Simulation summary

DFT (PBEsol) predicts that the (10-10) facet of magnesium palladium antimonide Mg2Pd3Sb (P-3m1) (11.7 Å thick) has a D(E) averaged from about 0.2 eV below to about 0.2 eV above EF of 0.419 states/eV per atom.
HISS predicts that the (110) surface of Y2IrIn (P4/mmm) (12.1 Å film) (remark: doubtful) has a D(E) averaged from about 0.2 eV below to about 0.2 eV above EF of 0.475 states/eV per atom.
DFT-LDA predicts that the (100) facet of Sr-Mg-Ga compound SrMg4Ga2 (Cmmm) (11.3 Å thick) has a D(E) averaged from about 0.2 eV below to about 0.2 eV above EF of 0.569 states/eV per atom.
HSE12 gives the (110) surface of RuPtNi3Al5 (P4mm) (4.2 Å film) (remark: doubtful) a D(E) averaged from about 0.2 eV below to about 0.2 eV above EF of 0.391 states/eV per atom.